DFT results

Neutral Li at an interstitial site (Li_i) in trigonal Y2H2BrI3 [P3m1] (32-site supercell, all Δμ = 0 relative to the elemental phases) was studied in vdW-DF-cx, where its defect formation energy equals 0.48 eV.

the monoclinic Mg3Zn3S5Se (010) surface [Cm] (t_film = 17.7 Å) was studied in PBEsol, where its surface formation energy equals 0.58 J/m^2.

the trigonal Mg6Pd2Cu (11-20) surface [P-3m1] (t_film = 6.9 Å) was studied in HSE06 (remark: doubtful: it includes the strain energy of another functional's geometry), where its surface formation energy equals 0.90 J/m^2.

Nb4Mo5 [I4/mmm] was studied in r2SCAN, where its length of lattice vector a equals 9.649 Å, its unit cell dimension c equals 3.210 Å, its density equals 9.461 g/cm^3, its average distance from each atom to its closest neighbor equals 2.750 Å and its mean Nb–neighbor distance (14 nearest neighbors) equals 2.985 Å.

Within r2SCAN, the Nb2SC MAX phase (11-20) surface [P63/mmc] (t_film = 8.2 Å) is found to have an average distance from each atom to its closest neighbor of 2.243 Å, a height difference between the highest and lowest nuclei in the film of 7.133 Å and a shortest nearest-neighbor distance of 2.103 Å.

Within optB88-vdW, Ge substituting for Ga in PdNiGa [P4/nmm] (1 in 8) (remark: doubtful: it includes the strain energy of another functional's geometry) is found to have a substitution energy E_sub of -0.04 eV.

Within HISS, the tetragonal AgZn2Ga (110) surface [P4/mmm] (t_film = 4.8 Å) (remark: doubtful) is found to have a vacuum work function of 4.47 eV.

Within PBEsol, the (10-11) facet of rhombohedral calcium titanium oxide (CaTiO3) [R-3] (t_film = 8.7 Å) is found to have an electron affinity of 1.42 eV.

Within HSE06, the tetragonal Ni2AgAl3 (110) surface [P4/mmm] (t_film = 8.1 Å) is found to have a vacuum work function of 4.66 eV.

hexagonal Mg15Sb [P-6m2] was studied in optB88-vdW, where its D(E) averaged from about 0.4 eV below to about 0.4 eV above EF equals 0.410 states/eV per atom.

Within HSE12s, the hexagonal ScPt3Al2 (10-10) surface [P63/mmc] (t_film = 3.7 Å) (remark: doubtful: it includes the strain energy of another functional's geometry) is found to have a surface formation energy of 2.00 J/m^2.

the orthorhombic NbRhNi (100) surface [Amm2] (t_film = 17.3 Å) was studied in r2SCAN, where its surface formation energy equals 2.47 J/m^2.

Within PBEsol, hexagonal NdPt5 [P6/mmm] (remark: doubtful) is found to have a D(E) averaged from about 0.4 eV below to about 0.4 eV above EF of 1.608 states/eV per atom.

the orthorhombic Cs2MnSnTe4 (001) surface [Fddd] (t_film = 19.0 Å) was studied in PBEsol, where its surface formation energy equals 0.11 J/m^2.

The (10-10) surface of Ca2CdO3 [P-3m1] (8.8 Å film) was studied in HSE06, where its surface formation energy equals 1.86 J/m^2.

orthorhombic ZrTi2N4 [Cmcm] was studied in r2SCAN+D3(BJ), where its D(E) averaged from about 0.4 eV below to about 0.4 eV above EF equals 0.074 states/eV per atom.

triclinic Ti3Au3Zn3AlGa2 [P-1] was studied in r2SCAN, where its D(E) averaged from about 0.4 eV below to about 0.4 eV above EF equals 0.548 states/eV per atom, its Voigt–Reuss–Hill shear modulus equals 61.70 GPa, its Hill Young's modulus EH equals 160.3 GPa, its alloy formation enthalpy from the Pmmm parent compounds TiAuZnGa and TiAuZnAl equals 0.140 meV atom⁻¹, its νH equals 0.299 and its aggregate compressional wave velocity VP equals 4.705 km s⁻¹.

Within r2SCAN, a neutral N vacancy (site 1 of 2) in Hf8Al4CN3 [P-3m1] (48-atom cell) is found to have a D(E) averaged from about 0.4 eV below to about 0.4 eV above EF of 0.379 states/eV per atom.

Within PBEsol, a neutral Sb-on-As antisite in Y6As2SbBi3 [P-1] (36-atom cell, from the pure elements) is found to have a defect formation energy of 0.72 eV.

Substitutional Ge (GePd) in face-centered cubic palladium (1/27 substitution) was studied in PBEsol+DMFT, where its largest paramagnetic-state d-shell local moment at long times equals 0.136 Bohr magnetons and its largest equal-time local magnetic moment of any d shell equals 0.737 Bohr magnetons.

monoclinic Hf3Zr2Ti2N7 [C2/m] was studied in r2SCAN, where its shortest nearest-neighbor distance equals 2.155 Å.

Within GAM, rhombohedral ordered In0.5Ga0.5F3 [R-3] is found to have a calculated Eg (direct) of 4.943 eV.

monoclinic Hf3MoFe8 [Cm] was studied in PBEsol, where its D(E) averaged from about 0.4 eV below to about 0.4 eV above EF equals 1.178 states/eV per atom, its spin polarisation of the electronic states near the Fermi level equals -8.58 % and its maximum site-projected spin moment equals 1.646 Bohr magnetons.

monoclinic Sn3AsTe2 [C2/m] was studied in PBEsol, where its length of lattice vector a equals 13.81 Å, its cell length b equals 6.052 Å, its unit cell dimension c equals 4.253 Å, its density equals 6.740 g/cm^3, its average distance from each atom to its closest neighbor equals 2.951 Å and its lattice angle β of the conventional cell equals 107.9 °.